Computed values

When the (100) surface of FeSb2O6 (space group P42/mnm) (7.0 Å film) is calculated with PET-OMat-S (machine-learned potential), the surface energy γ is 1.08 J/m².
When NdRhSi3(100) (space group I4mm) (4.2 Å film) is calculated with GGA-PBEsol, the surface energy γ is 1.49 J/m².